Formula, Symmetry, System, Functional, Remark, Result
ordered Mg0.25Cd0.75S, "P-43m, no. 215", -, PET-OMAD-S (machine-learned potential), -, volume per atom 24 Å^3/atom
half-Heusler TaRuSb, -, -, HSE06, -, theoretical band gap 1.3 eV
InSb3STe2Se3, "Cm, no. 8", -, HSE06+D3(BJ), -, theoretical band gap 0.7 eV
LaMn2AlGaSi, "P4mm, no. 99", -, MS-PBEl, doubtful: it relaxed to a cell whose proportions differ from the given one's by over 8%, ΔHf -0.3 eV per atom
InAu2Sb, "Pm, no. 6", +0.75% axial strain in the [010] direction, HSE06, doubtful: it relaxed to a cell whose proportions differ from the given one's by over 8%, lowest zone-centre optic mode frequency (negative when imaginary) 40.90 cm^-1
ScHfGa6, "P4/mmm, no. 123", -, r2SCAN, -, intrinsic resistivity at 300 K 13 uOhm cm
magnesium cyanamide (MgCN2), "Pnma, no. 62", -, HSE06, -, theoretical smallest valence-to-conduction band gap at the same k-point 5.737 eV
ordered W0.5Mo0.5Ru, "Pmmm, no. 47", -, PBEsol, -, "near-Fermi-level density of states (DOS, window half-width ≈ 0.2 eV) 1.033 states/eV per atom; Fermi velocity averaged over the Fermi surface 4.886 10⁵ m/s; GH 135.7 GPa; VRH-averaged elastic modulus E 356.4 GPa; Poisson's ratio from the Hill-averaged bulk and shear moduli 0.313; polycrystalline longitudinal sound velocity 6.007 km s⁻¹"